| Compound | Space group | Case | Theory | Remark | Atomic spin population (Voronoi partitioning) [electrons] |
|---|---|---|---|---|---|
| 4H-silicon carbide | P63mc, #186 | substitutional B impurity at the C site (BC), 4H polytype, charge +1, spin 1, on the quasi-cubic site of C, about Cs symmetry, nucleus: Si with 3 C at 1.87 to 1.88 Å and 1 B at 2.01 Å, 2.01 Å from the atom with the most spin | r2SCAN on HSE06 geometries | the ground state is unsure | 0.064 |
| diamond cubic silicon | - | complex formed by C on a lattice site and Zn on a lattice site (CSi–ZnSi), charge -1, spin 1/2, about Cs symmetry, nucleus: Si with 3 Si at 2.33 to 2.37 Å and 1 Zn at 2.51 Å, with the most spin, mean of 2 alike | DD-PBE0 on HSE06 geometries | - | 0.180 |